We ran optB88-vdW//rev-vdW-DF2 on the reaction Mo(Cp)* + H* → Mo* + CpH* on Mo(110) (remark: the same calculation in rev-vdW-DF2 missed its lab check; the saddle is only one stage's, and another may be higher; the barrier may be far too high, as the path may not begin at the reactant's lowest pose; DFT didn't follow the whole path) and found that its ETS − EIS, with the reactants adsorbed separately as the initial state is 0.83 eV.
When the reaction CH2* + O* → CH* + OH* on Ni(111) is calculated with r²SCAN+rVV10//rev-vdW-DF2 (remark: the same calculation in rev-vdW-DF2 missed its lab check), the ETS − EIS, with the reactants adsorbed separately as the initial state is 1.17 eV.
We ran rev-vdW-DF2 on the reaction CH2C(CH)CH2* + O* → CH2C(C)CH2* + OH* on Ru(10-15) (remark: this method missed its lab check) and found that its ETS − EIS, with the reactants adsorbed separately as the initial state is 1.56 eV.
We ran RPBE//rev-vdW-DF2 on the C2H5* + O* → C2H4* + OH* step on the (211) surface of Ir and found that its ETS − EIS, with the reactants adsorbed separately as the initial state is 1.47 eV.
When the reaction Ti(N(CH3)2)2Cl2* + AlI2* → Ti(N(CH3)2)2Cl* + AlClI2* on Al-terminated γ-TiAl(110) is calculated with optB88-vdW//rev-vdW-DF2 (remark: the same calculation in rev-vdW-DF2 missed its lab check; a lower minimum lies just before the saddle), the ETS − EIS, with the reactants adsorbed separately as the initial state is 0.40 eV.
When the reaction W(OH)* + H* → W* + H2O* on W(110) is calculated with optB88-vdW//rev-vdW-DF2 (remark: the same calculation in rev-vdW-DF2 missed its lab check; the saddle is only one stage's, and another may be higher; DFT didn't follow the whole path), the ETS − EIS, with the reactants adsorbed separately as the initial state is 1.90 eV.
We ran optB88-vdW//rev-vdW-DF2 on the reaction Ni(tmeda)Cl2* + SiH3* → Ni(tmeda)Cl* + SiH3Cl* on Ni-terminated δ-Ni2Si(100) (axes b < a < c) (tmeda: tetramethylethylenediamine) (remark: the same calculation in rev-vdW-DF2 missed its lab check) and found that its ETS − EIS, with the reactants adsorbed separately as the initial state is 1.19 eV.
When the reaction Ta(N(CH3)2)2* + H* → Ta(N(CH3)2)* + HN(CH3)2* on Si-terminated TaSi2(10-12) is calculated with RPBE//rev-vdW-DF2, the ETS − EIS, with the reactants adsorbed separately as the initial state is 1.11 eV.
When the surface reaction WF6(ads) + SiH3(ads) → WF5(ads) + SiH3F(ads) on Si-terminated tetragonal WSi2(112) is calculated with r²SCAN+rVV10//rev-vdW-DF2 (remark: the same calculation in rev-vdW-DF2 missed its lab check; only an estimate, as no saddle converged), the ETS − EIS, with the reactants adsorbed separately as the initial state is 0.62 eV.
We ran r²SCAN+rVV10//rev-vdW-DF2 on the surface reaction MoO2Cl2(ads) + SiH3(ads) → MoO2Cl(ads) + SiH3Cl(ads) on Si-terminated tetragonal MoSi2(112) (remark: the same calculation in rev-vdW-DF2 missed its lab check; only an estimate, as no saddle converged) and found that its ETS − EIS, with the reactants adsorbed separately as the initial state is 3.51 eV.
We ran rev-vdW-DF2 on the reaction NH3* + I* → NH2* + HI* on Al/Co-terminated CoAl(110) (remark: this method missed its lab check) and found that its ETS − EIS, with the reactants adsorbed separately as the initial state is 1.97 eV.
When the elementary step RuF5(ads) + Al(ads) → RuF4(ads) + AlF(ads) on the Al-terminated (100) surface of RuAl is calculated with r²SCAN+rVV10//rev-vdW-DF2 (remark: the same calculation in rev-vdW-DF2 missed its lab check; the saddle is only one stage's, and another may be higher; DFT didn't follow the whole path), the ETS − EIS, with the reactants adsorbed separately as the initial state is 0.42 eV.
We ran RPBE//rev-vdW-DF2 on the surface reaction Ta(CH3)3Cl2* + H* → Ta(CH3)2Cl2* + CH4* on the Al-terminated Al3Ta(110) surface (remark: an adsorbed state has a lower form, perhaps behind a barrier; a lower minimum lies just before the saddle) and found that its ETS − EIS, with the reactants adsorbed separately as the initial state is 0.73 eV.
We ran RPBE//rev-vdW-DF2 on the reaction Sc(Cp)* + H* → Sc* + CpH* on Al/Sc-terminated Al3Sc(111) (remark: the saddle is only one stage's, and another may be higher; DFT didn't follow the whole path) and found that its ETS − EIS, with the reactants adsorbed separately as the initial state is 3.09 eV.
When the reaction Mo(N(CH3)2)2* + H* → Mo(N(CH3)2)* + HN(CH3)2* on Si-terminated Mo3Si(110) is calculated with r²SCAN+rVV10//rev-vdW-DF2 (remark: the same calculation in rev-vdW-DF2 missed its lab check; the saddle is only one stage's, and another may be higher; DFT didn't follow the whole path), the ETS − EIS, with the reactants adsorbed separately as the initial state is 1.21 eV.
When the surface reaction SiCH3* + H* → CH4* + Si* on the Co/Si-terminated CoSi(100) surface is calculated with optB88-vdW//rev-vdW-DF2 (remark: the same calculation in rev-vdW-DF2 missed its lab check), the ETS − EIS, with the reactants adsorbed separately as the initial state is 1.68 eV.